compound  space group  case  method  remark  result
CrB-type HfPt  -  r²SCAN geometry, a < c < b setting  GGA-PBEsol  the lattice has imaginary phonons at 295 K in one or more functionals  ρ₀λ product along a (constant mean free path approximation) 13.3 ×10⁻¹⁶ Ω m²; ρλ along the b axis at constant λ 18.7 ×10⁻¹⁶ Ω m²; product of bulk resistivity and electron mean free path for current along c, with constant mean free path 19.9 ×10⁻¹⁶ Ω m²; resistivity × mean free path (constant MFP, based on direction-averaged conductivity) 16.8 ×10⁻¹⁶ Ω m²
tetragonal Mo2N  -  -  TASK  not checked against measurements; the lattice has imaginary phonons at 295 K in one or more functionals  ρ₀λ product along a (constant mean free path approximation) 7.94 ×10⁻¹⁶ Ω m²; product of bulk resistivity and electron mean free path for current along c, with constant mean free path 8.95 ×10⁻¹⁶ Ω m²; directionally averaged resistivity–mean free path product, constant-λ approximation 8.25 ×10⁻¹⁶ Ω m²
AgTe3 (silver telluride)  Im-3m, no. 229  r2SCAN lattice parameters and atomic positions  HSE  without dispersion, so weakly bound layers or chains may lie too far apart; the lattice has imaginary phonons at 295 K in one or more functionals  ρ₀λ product (constant mean free path approximation) 13.0 ×10⁻¹⁶ Ω m²
Al  -  -  HSE  not checked against measurements  ρ₀λ product (constant mean free path approximation) 5.20 ×10⁻¹⁶ Ω m²
YPd5Al2 intermetallic  I4/mmm, no. 139  r2SCAN lattice parameters and atomic positions  r2SCAN + spin-orbit coupling  -  ρ₀λ product along a (constant mean free path approximation) 17.3 ×10⁻¹⁶ Ω m²; product of bulk resistivity and electron mean free path for current along c, with constant mean free path 35.3 ×10⁻¹⁶ Ω m²; resistivity × mean free path (constant MFP, based on direction-averaged conductivity) 20.9 ×10⁻¹⁶ Ω m²
VIr3 intermetallic  Pm-3m, no. 221  r2SCAN lattice parameters and atomic positions  LAK  -  ρ₀λ product (constant mean free path approximation) 11.1 ×10⁻¹⁶ Ω m²
Sr5Sn3 intermetallic  I4/mcm, no. 140  r2SCAN lattice parameters and atomic positions  LAK  the structure isn't fully relaxed; its Fermi surface is small, so slight doping could change this greatly  ρ₀λ product along a (constant mean free path approximation) 299 ×10⁻¹⁶ Ω m²; product of bulk resistivity and electron mean free path for current along c, with constant mean free path 504 ×10⁻¹⁶ Ω m²; resistivity × mean free path (constant MFP, based on direction-averaged conductivity) 346 ×10⁻¹⁶ Ω m²
Y2Ni2Sn intermetallic  Immm, no. 71  r2SCAN-relaxed structure, a < b < c  r²SCAN  -  ρ₀λ product along a (constant mean free path approximation) 13.5 ×10⁻¹⁶ Ω m²; ρλ along the b axis at constant λ 21.4 ×10⁻¹⁶ Ω m²; product of bulk resistivity and electron mean free path for current along c, with constant mean free path 14.3 ×10⁻¹⁶ Ω m²; resistivity × mean free path (constant MFP, based on direction-averaged conductivity) 15.7 ×10⁻¹⁶ Ω m²
anti-Th3P4-type La4Sb3  -  r2SCAN lattice parameters and atomic positions  r2SCAN + spin-orbit coupling  without dispersion, so weakly bound layers or chains may lie too far apart  ρ₀λ product (constant mean free path approximation) 26.2 ×10⁻¹⁶ Ω m²
KRh2P2 (potassium rhodium phosphide)  I4/mmm, no. 139  r2SCAN lattice parameters and atomic positions  r²SCAN  -  ρ₀λ product along a (constant mean free path approximation) 16.6 ×10⁻¹⁶ Ω m²; product of bulk resistivity and electron mean free path for current along c, with constant mean free path 321 ×10⁻¹⁶ Ω m²; resistivity × mean free path (constant MFP, based on direction-averaged conductivity) 24.2 ×10⁻¹⁶ Ω m²
rock-salt YSe  -  r2SCAN lattice parameters and atomic positions  r2SCAN + spin-orbit coupling  the lattice has imaginary phonons at 295 K in one or more functionals  ρ₀λ product (constant mean free path approximation) 10.7 ×10⁻¹⁶ Ω m²
BaTl2  P63/mmc  r2SCAN structure  LAK  -  ρ₀λ product along a (constant mean free path approximation) 100 ×10⁻¹⁶ Ω m²; product of bulk resistivity and electron mean free path for current along c, with constant mean free path 192 ×10⁻¹⁶ Ω m²; resistivity × mean free path (constant MFP, based on direction-averaged conductivity) 119 ×10⁻¹⁶ Ω m²
L12 NbRh3  -  -  TASK  not checked against measurements  ρ₀λ product (constant mean free path approximation) 9.01 ×10⁻¹⁶ Ω m²
CaPtGe2 (calcium platinum germanide)  Immm, no. 71  r2SCAN-relaxed structure, a < b < c  r²SCAN  -  ρ₀λ product along a (constant mean free path approximation) 14.6 ×10⁻¹⁶ Ω m²; ρλ along the b axis at constant λ 39.7 ×10⁻¹⁶ Ω m²; product of bulk resistivity and electron mean free path for current along c, with constant mean free path 26.2 ×10⁻¹⁶ Ω m²; resistivity × mean free path (constant MFP, based on direction-averaged conductivity) 22.8 ×10⁻¹⁶ Ω m²
ZrPtAl intermetallic  P-62c, no. 190  r2SCAN lattice parameters and atomic positions  LAK  -  ρ₀λ product along a (constant mean free path approximation) 43.6 ×10⁻¹⁶ Ω m²; product of bulk resistivity and electron mean free path for current along c, with constant mean free path 13.0 ×10⁻¹⁶ Ω m²; resistivity × mean free path (constant MFP, based on direction-averaged conductivity) 24.4 ×10⁻¹⁶ Ω m²
AuCu3-type LaPb3  -  r2SCAN lattice parameters and atomic positions  GGA-PBEsol  -  ρ₀λ product (constant mean free path approximation) 10.8 ×10⁻¹⁶ Ω m²
Sr2Nb5O9 (strontium niobium oxide)  P4/mmm, no. 123  r2SCAN lattice parameters and atomic positions  GGA-PBEsol  -  ρ₀λ product along a (constant mean free path approximation) 20.4 ×10⁻¹⁶ Ω m²; product of bulk resistivity and electron mean free path for current along c, with constant mean free path 103 ×10⁻¹⁶ Ω m²; resistivity × mean free path (constant MFP, based on direction-averaged conductivity) 27.8 ×10⁻¹⁶ Ω m²
NbNiP2  Pnma  r2SCAN structure, axes b < a < c  HSE  -  ρ₀λ product along a (constant mean free path approximation) 22.0 ×10⁻¹⁶ Ω m²; ρλ along the b axis at constant λ 28.2 ×10⁻¹⁶ Ω m²; product of bulk resistivity and electron mean free path for current along c, with constant mean free path 31.2 ×10⁻¹⁶ Ω m²; resistivity × mean free path (constant MFP, based on direction-averaged conductivity) 26.5 ×10⁻¹⁶ Ω m²
HfCd intermetallic  P4/nmm, no. 129  r2SCAN lattice parameters and atomic positions  HSE  -  ρ₀λ product along a (constant mean free path approximation) 15.4 ×10⁻¹⁶ Ω m²; product of bulk resistivity and electron mean free path for current along c, with constant mean free path 21.2 ×10⁻¹⁶ Ω m²; resistivity × mean free path (constant MFP, based on direction-averaged conductivity) 17.0 ×10⁻¹⁶ Ω m²
Li2AuBi  F-43m  r2SCAN structure  GGA-PBEsol  the lattice has imaginary phonons at 295 K in one or more functionals  ρ₀λ product (constant mean free path approximation) 34.1 ×10⁻¹⁶ Ω m²
YPdGa intermetallic  Pnma, no. 62  after r2SCAN structural relaxation, unit cell with b < a < c  r²SCAN  -  ρ₀λ product along a (constant mean free path approximation) 13.2 ×10⁻¹⁶ Ω m²; ρλ along the b axis at constant λ 13.6 ×10⁻¹⁶ Ω m²; product of bulk resistivity and electron mean free path for current along c, with constant mean free path 24.6 ×10⁻¹⁶ Ω m²; resistivity × mean free path (constant MFP, based on direction-averaged conductivity) 15.8 ×10⁻¹⁶ Ω m²
A15 V3As  Pm-3n, no. 223  r2SCAN lattice parameters and atomic positions  GGA-PBEsol  -  ρ₀λ product (constant mean free path approximation) 23.4 ×10⁻¹⁶ Ω m²
TiPdSi (titanium palladium silicide)  Pnma, no. 62  after r2SCAN structural relaxation, unit cell with b < a < c  r2SCAN + spin-orbit coupling  -  ρ₀λ product along a (constant mean free path approximation) 125 ×10⁻¹⁶ Ω m²; ρλ along the b axis at constant λ 90.8 ×10⁻¹⁶ Ω m²; product of bulk resistivity and electron mean free path for current along c, with constant mean free path 115 ×10⁻¹⁶ Ω m²; resistivity × mean free path (constant MFP, based on direction-averaged conductivity) 108 ×10⁻¹⁶ Ω m²
Ti4P3 (titanium phosphide)  I-43d, no. 220  r2SCAN lattice parameters and atomic positions  GGA-PBEsol  -  ρ₀λ product (constant mean free path approximation) 16.3 ×10⁻¹⁶ Ω m²
Ni2ZrAl intermetallic  Fm-3m, no. 225  -  GGA-PBEsol  not checked against measurements; the lattice has imaginary phonons at 295 K in one or more functionals  ρ₀λ product (constant mean free path approximation) 9.36 ×10⁻¹⁶ Ω m²
SrMgPt  Pnma  r2SCAN structure, axes b < a < c  GGA-PBEsol  -  ρ₀λ product along a (constant mean free path approximation) 25.6 ×10⁻¹⁶ Ω m²; ρλ along the b axis at constant λ 19.1 ×10⁻¹⁶ Ω m²; product of bulk resistivity and electron mean free path for current along c, with constant mean free path 26.0 ×10⁻¹⁶ Ω m²; resistivity × mean free path (constant MFP, based on direction-averaged conductivity) 23.1 ×10⁻¹⁶ Ω m²
Li2AgSn  F-43m  -  TASK  not checked against measurements  ρ₀λ product (constant mean free path approximation) 12.2 ×10⁻¹⁶ Ω m²
Rh2MoO6  P42/mnm  r2SCAN structure  GGA-PBEsol  it has a gap, or nearly one, in some functional, so may be no metal  ρ₀λ product along a (constant mean free path approximation) 24.9 ×10⁻¹⁶ Ω m²; product of bulk resistivity and electron mean free path for current along c, with constant mean free path 26.3 ×10⁻¹⁶ Ω m²; resistivity × mean free path (constant MFP, based on direction-averaged conductivity) 25.3 ×10⁻¹⁶ Ω m²
YZn5 intermetallic  P6/mmm, no. 191  r2SCAN lattice parameters and atomic positions  LAK  -  ρ₀λ product along a (constant mean free path approximation) 14.6 ×10⁻¹⁶ Ω m²; product of bulk resistivity and electron mean free path for current along c, with constant mean free path 13.4 ×10⁻¹⁶ Ω m²; resistivity × mean free path (constant MFP, based on direction-averaged conductivity) 14.1 ×10⁻¹⁶ Ω m²
YWC2 (yttrium tungsten carbide)  Pnma, no. 62  after r2SCAN structural relaxation, unit cell with b < a < c  r²SCAN  -  ρ₀λ product along a (constant mean free path approximation) 34.2 ×10⁻¹⁶ Ω m²; ρλ along the b axis at constant λ 17.1 ×10⁻¹⁶ Ω m²; product of bulk resistivity and electron mean free path for current along c, with constant mean free path 19.8 ×10⁻¹⁶ Ω m²; resistivity × mean free path (constant MFP, based on direction-averaged conductivity) 21.7 ×10⁻¹⁶ Ω m²
Y3Ir  Pnma  r2SCAN structure, axes c < a < b  LAK  -  ρ₀λ product along a (constant mean free path approximation) 33.7 ×10⁻¹⁶ Ω m²; ρλ along the b axis at constant λ 31.5 ×10⁻¹⁶ Ω m²; product of bulk resistivity and electron mean free path for current along c, with constant mean free path 27.8 ×10⁻¹⁶ Ω m²; resistivity × mean free path (constant MFP, based on direction-averaged conductivity) 30.8 ×10⁻¹⁶ Ω m²
TaRuP (tantalum ruthenium phosphide)  Pnma, no. 62  after r2SCAN structural relaxation, unit cell with b < a < c  r²SCAN  -  ρ₀λ product along a (constant mean free path approximation) 36.2 ×10⁻¹⁶ Ω m²; ρλ along the b axis at constant λ 32.2 ×10⁻¹⁶ Ω m²; product of bulk resistivity and electron mean free path for current along c, with constant mean free path 64.4 ×10⁻¹⁶ Ω m²; resistivity × mean free path (constant MFP, based on direction-averaged conductivity) 40.4 ×10⁻¹⁶ Ω m²